First-principles data

When Mn on Ga's site in zinc-blende GaP [F-43m] (in its lowest form at each charge) is calculated with hybrid DFT (HSE06) (remark: not checked against measurements), the trace of the relaxation volume tensor for q = -1, E$_{F}$ at the VBM is 4.1 Å3, the charge-state -1 relaxation volume, Fermi level pinned to the conduction band edge is 7.3 Å3, the linear strain dependence of the formation energy under in-plane biaxial tension on (001), defect charge -1, Fermi level pinned at the valence band edge is -26 meV/% and the ∂E$_{form}$/∂ε for [110] uniaxial loading with free lateral relaxation, tensile strain positive, charge -1, Fermi energy at the VBM is -13 meV/%. When interstitial H near the interface of pseudomorphic Al0.5Ga0.5N on GaN(0001) (2.4 Å into the Al0.5Ga0.5N from interface 1, the Ga face, (0001), of GaN against Al0.5Ga0.5N, bonded to 1 N at charge +1, bonded to 2 Al + 1 Ga at charge -1) is calculated with hybrid DFT (HSE06) (remark: one site in one model), the net spin magnetic moment in charge state 0 is 1 Bohr magnetons, the IAO charge on the hydrogen atom (q = 0) is 0.04 e and the Hirshfeld spin population of the most spin-polarized atom, H, charge state 0 is 0.34 Bohr magnetons. We ran B2GP-PLYP-D3(BJ)//ωB97X-D3(BJ) on the gas-phase DEA reaction CrOCl$_{2}$ + e⁻ → CrOCl + Cl⁻ (remark: not checked against measurements; spin-contaminated) and found that its thermodynamic threshold energy at 0 K is 0.49 eV. We ran B2GP-PLYP-D3(BJ)//ωB97X-D3(BJ) on gaseous Zr(NEtMe)3 (name: tris(ethylmethylamido)zirconium) (remark: not checked against measurements; more diffuse functions might bind the anion more) and found that its electron affinity E(optimized neutral) − E(optimized anion) is 0.21 eV and its vertical detachment energy of the anion is 0.22 eV. We ran detailed balance with unit sticking on RPBE//rev-vdW-DF2 on surface-bound CH$_{3}$NCH$_{2}$ on silicon-terminated NiSi$_{2}$(111) (remark: the same calculation in rev-vdW-DF2 missed its lab check on binding energies) and found that its log10(k$_{d}$/s⁻¹) for desorption at 200 °C is 11.9, its log10(k$_{d}$/s⁻¹) for desorption at 300 °C is 12.9 and its log10(k$_{d}$/s⁻¹) for desorption at 400 °C is 13.5. When gaseous RuI3⁺ (quintet, cation of: ruthenium triiodide) is calculated with ωB97M-V//ωB97X-D3(BJ) (remark: a ground state's spin is unsure), the ΔE(quintet → triplet) excluding zero-point energy is -0.07 eV. When wurtzite AlN with Sc on 41.7% of the cation sites ((0001) film at -2% biaxial strain, one quasi-random Al28Sc20N48 cell) is calculated with r²SCAN+rVV10, the crystallographic density is 3.453 g/cc, the effective polar phonon frequency for E ⊥ c is 616 cm^-1 and the effective polar phonon frequency parallel to c is 515 cm^-1. We ran r²SCAN+rVV10 on wurtzite AlN with 50% In on the cation sublattice (fully relaxed, single Al$_{24}$In$_{24}$N$_{48}$ SQS) and found that its mean in-plane Born effective charge of Al (plane normal to c) is 2.59 e, its mean Z*$_{zz}$ of Al (z ∥ c) is 2.72 e, its mean in-plane Born effective charge of In (plane normal to c) is 2.75 e, its mean Z*$_{zz}$ of In (z ∥ c) is 2.92 e, its mean in-plane Born effective charge of N (plane normal to c) is -2.67 e and its mean Z*$_{zz}$ of N (z ∥ c) is -2.82 e. When a surface Al atom (bonded to 3 O, and to O of the adsorbate; 0.5 Å above the adsorbate-free surface's top heavy atom) beside intact adsorbed CF3COOH on bare α-Al2O3(0001) (coverage 0.73 per nm²) is calculated with r²SCAN+rVV10 (remark: at best metastable, as a reacted form is lower; a bond of the surface opens), the shortest Al–O bond is 1.70 angstrom, the d$_{max}$(Al–O) is 1.87 angstrom and the surface–adsorbate Al–O bond length is 1.77 angstrom. We ran LAK on r²SCAN geometries on an O atom (bonded to 2 In and 1 Ga; 2.86 Å from the defect) at interstitial H (charge -1; as H on metal; nearest metals In at 1.8 Å, Ga at 2.7 Å, Zn at 2.9 Å, Ga at 2.9 Å and In at 2.9 Å) in amorphous InGaZnO4 (cooled at 3 K/ps) (remark: such values missed their lab check; a learned potential made the glass; usually not the lowest form at this charge; includes a lasting rearrangement of the glass) and found that its NQCC C_Q for ¹⁷O is 4.76 MHz. When gaseous BCl2(NH3) (name: amminedichloroboron) is calculated with binary-encounter-Bethe (BEB) theory on Hartree-Fock orbitals with an ωB97M-V threshold (remark: not checked against measurements), the σ$_{max}$ (total electron-impact ionization) is 11.8 Å² and the electron energy at the peak of the ionisation cross section is 68 eV. When a surface Ti atom (bonded to 8 Si, and to O of the adsorbate; level with the adsorbate-free surface's top heavy atom) beside intact adsorbed iPrOH on bare C54-phase TiSi$_{2}$(001) (adsorbed at a surface density of 0.64 × 10¹⁴ per cm²) is calculated with PBEsol ΔSCF on r²SCAN+rVV10 geometries (remark: its lab check passed, but had no case like this; the thin slab distorts; the surface is metastable, as it has a lower form), the Ti 2p3/2 binding energy shift relative to the substrate peak is 0.67 eV. We ran optB88-vdW//rev-vdW-DF2 on Cp adsorbed on Al-terminated Al3Ti(110) (remark: the same calculation in rev-vdW-DF2 missed its lab check) and found that its ΔE$_{form}$ (ref. CH$_{4}$(g) and H$_{2}$(g)) is 5.11 eV. We ran LAK + defect scattering theory on a hafnium vacancy in orthorhombic HfSi [Pnma, no. 62] (remark: not checked against measurements; only the initial slope, as a whole at.% may add far less; spin-orbit coupling would change it) and found that its Tr(Δρ$_{0}$)/(3c) (c → 0) is 92.9 μΩ cm per at.%. When a surface O atom (bonded to 3 Ti; accepting an H bond from N; 0.1 Å below the adsorbate-free surface's top heavy atom) beside reacted trimethyl(pyrrolidino)silane (turned into C7H18NSi (with H from the slab, with no bond to the surface)) on (111) surface of TiN with a full oxygen overlayer where the next nitrogen layer would lie and hydrogen on every third oxygen atom (adsorbed at a surface density of 1.08 × 10¹⁴ per cm²) is calculated with PBEsol ΔSCF on r²SCAN+rVV10 geometries (remark: its lab check passed, but had no case like this; an idealized termination; other products may be lower; the hole is probably overscreened in this small cell), the BE(O 1s) relative to the Fermi edge with single-line experimental calibration is 530.53 eV. When *AlHBr → *AlH + *Br on Al$_{3}$Ta(110) (Al-terminated) is calculated with harmonic transition-state theory on optB88-vdW//rev-vdW-DF2 (remark: the same calculation in rev-vdW-DF2 missed its lab check on barriers), the log10 of the forward rate coefficient in s⁻¹ at 200 °C is 7.7, the log10 of the forward rate coefficient in s⁻¹ at 300 °C is 8.6, the log10 of the forward rate coefficient in s⁻¹ at 400 °C is 9.2 and the base-10 logarithm of the per-site reverse rate constant in s⁻¹ at 300 °C and unit coverages is 11.4. We ran RPBE//rev-vdW-DF2 on atomic H on H-precovered Mo(110) (4.6 H/nm²) (simulation cell of 1.75 nm² in the surface plane) (remark: the same calculation in rev-vdW-DF2 missed its lab check on clean surfaces; the clean surface's cell may differ in width) and found that its shift in adsorption energy vs. the clean surface (positive if weaker) is -0.03 eV. We ran PBEsol ΔSCF on HSE06 geometries on an O atom (bonded to 1 Ga at 1.96 Å, 2 Zn at 1.98 to 2.12 Å and 1 In at 2.09 Å; 2.9 Å from the defect's centre; 2.8 Å into the amorphous InGaZnO4 from the interface) at an O vacancy with added 2 F (charge 0; 2.0 Å into the amorphous InGaZnO4 from the interface) in a stack of amorphous InGaZnO$_{4}$ capped with amorphous SiO$_{2}$ (model no. 2) (remark: atoms' shifts narrowly missed their lab check; one small model of the interface) and found that its O 1s core-level shift relative to the same atom in the defect-free structure is -0.39 eV, its O 1s initial-state shift referenced to the same atom without the defect is -0.35 eV and its ΔE$_{B}$^final(O 1s), screening term only, vs. the same atom without the defect is -0.04 eV. We ran ωB97M-V/C-PCM//B3LYP-D4 with no outer waters on the aqueous equilibrium [GaCl3(H2O)] + Cl⁻ ⇌ [GaCl4]⁻ + H2O (remark: the same calculation in ωB97M-V/SMD missed its lab check) and found that its log10 of the complex formation constant at 25 °C is 11.1. We ran DFT (r2SCAN) on a nickel-on-silicon substitution in cubic CoSi$_{2}$ [Fm-3m, no. 225] (remark: not checked against measurements) and found that its defect formation energy relative to the lowest-energy Ni site at the Co-rich limit where a native defect becomes spontaneous is 1.75 eV, its defect formation energy relative to the lowest-energy Ni site at the Si-rich limit where a native defect becomes spontaneous is 3.15 eV and its defect formation energy relative to the lowest-energy Ni site, with chemical potentials halfway between their extremes is 2.45 eV. We ran r²SCAN ΔSCF on r²SCAN+rVV10 geometries on a C atom (bonded to H and 2 C; one of 4 alike) of intact adsorbed ScCp3 on α-cristobalite SiO2(101) with 4.9 single silanols per nm² (coverage 0.61 per nm²) (remark: its lab check passed, but had no case like this; partly dissociated, with a bond stretched by over 18%) and found that its C 1s XPS peak position on a binding-energy scale zeroed at the adsorbate-free surface's vacuum level and calibrated with one measured line is 288.51 eV. We ran rev-vdW-DF2//r²SCAN+rVV10 on the reaction O-[C3H9Si]* + MoCl5 → O-MoCl4* + [C3H9Si]Cl at a full inhibitor layer of (dimethylamino)trimethylsilane (bound by SiMe3(NMe2) + H* → SiC3H9* + C2H7N; 2.5 per nm²), less one molecule per cell, on amorphous HfO2 with 6.7 OH per nm² (1.19 nm² cell) (remark: not checked against measurements; one patch of a glass that a learned potential made; other bonds change too) and found that its TS energy relative to separated reactants is 0.35 eV, its E$_{a}$ from the adsorbed state is 2.17 eV, its reaction energy from the separated reactants to the adsorbed products is -1.86 eV and its reaction energy including product desorption, relative to the separated reactants is -1.24 eV. When W(C$_{2}$H$_{4}$)F$_{5}$/W(110) is calculated with rev-vdW-DF2 (remark: a bond is so stretched that an adsorbate may be little more than its pieces), the maximum W-F bond length within the adsorbate is 2.10 angstrom. We ran r²SCAN + one-dimensional multiphonon theory with HSE06 coupling on a sulfur-on-oxygen substitution in bixbyite In$_{2}$O$_{3}$ (spin state with total moment 0 μB for defect charge +2 and 1 μB for defect charge +1) (remark: one charge is never the lowest (negative U); the host also self-traps holes; the repulsion is overstated; such values missed their lab check badly, and real capture can be far faster) and found that its σ$_{p}$ (direct multiphonon, 300 K, q = +1) is 3.5e-23 cm².